single Au adatom on free-standing pristine monolayer 1H-WSe2 under 2% biaxial tensile strain by HSE06+rVV10 on r2SCAN+rVV10 geometries (remark: not checked against measurements) -> penetration barrier through the sheet from the landing site 2.66 eV